Simulation summary

Formula  Space group  Method  Minimum optical phonon frequency ω_min at the Γ point (imaginary modes negative) [1/cm]
Cs3LuBrCl5  No. 1  HISS  17.91